| formula | symmetry | method | shortest Ta–X distance (X in the first shell) [angstrom] | longest center-to-vertex distance in the Ta coordination polyhedron [angstrom] |
|---|---|---|---|---|
| O6SrTa2 | C2/m | DFT (r2SCAN) | 1.818 | 2.222 |